glassy InGaZnO4, Zn atom (bonded to 5 O; 3.12 Å from the defect) at interstitial H (charge -1; as H on metal; nearest metals Zn at 1.8 Å, Ga at 1.8 Å, In at 2.1 Å, In at 2.7 Å and Zn at 3.1 Å); LAK on r2SCAN geometries (remark: such values missed their lab check; a learned potential made the glass; usually not the lowest form at this charge); nuclear quadrupole coupling constant C_Q of ⁶⁷Zn: 11.6 MHz